Computed values

Formula; Space group; Case; Method; Vibrational energy ħω of B in the fixed host (lowest of three modes) [meV]; Vibrational energy ħω of B in the fixed host (middle of three modes) [meV]; Vibrational energy ħω of B in the fixed host (highest of three modes) [meV]
purple plague (AuAl2); Fm-3m; B_i, another low site, B next to 1 Au and 4 Al, 1.40 Å from the nearest ideal Au site; r2SCAN; 66; 66; 67